Formula; Symmetry; System; Theory; Distance between C and its 4 nearest O neighbours [Å]; Longitudinal force constant Φ_L(C–O) for the 4 O atoms nearest to C [eV/Å²]; Distance between C and its 4 nearest Mg neighbours [Å]; Longitudinal force constant Φ_L(C–Mg) for the 4 Mg atoms nearest to C [eV/Å²]
MgO; Fm-3m; interstitial C, charge +4; HSE06 hybrid DFT; 1.40; 13.0; 2.19; 7.9